When the reaction HfBr3* + F* + HBr(g) → HfBr4* + HF(g) at a top Hf atom (originally bonded to 5 F and 1 O) on amorphous HfO2 with 6.7 F/nm² (surface unit cell of 1.19 nm²) is calculated with r²SCAN+rVV10 (remark: not checked against measurements; a state may be metastable; one patch of a glass that a learned potential made; the surface is metastable, as it has a lower form), the energy of reaction for ligand uptake is 0.23 eV.

When the reaction Al* + F* + H(Me2amd)(g) → Al(Me2amd)* + HF(g) (Me2amd = N,N'-dimethylacetamidinate) at a top Al atom (originally bonded to 2 O and 2 F) on amorphous Al2O3 with 7.2 F/nm² (surface unit cell of 1.11 nm²) is calculated with r²SCAN+rVV10 (remark: not checked against measurements; one patch of a glass that a learned potential made; the surface is metastable, as it has a lower form), the energy of reaction for ligand uptake is -0.25 eV.